{"compound": "RhCo₆Pt", "space_group": "P4/mmm, No. 123", "method": "N12", "calculated energy gap [eV]": 0.00}
{"compound": "Cs₂NaFeH₆(11-20) slab", "space_group": "P-3m1, No. 164", "system": "9.2 Å film", "method": "HSEsol", "remark": "doubtful: this k-mesh is coarse for a metal", "EA [eV]": 1.58}